First-principles data

BiSbV2O8 in P2
functional: r²SCAN
minimum first-shell distance around V: 1.672 angstrom
d_max from V to its first coordination shell: 1.756 angstrom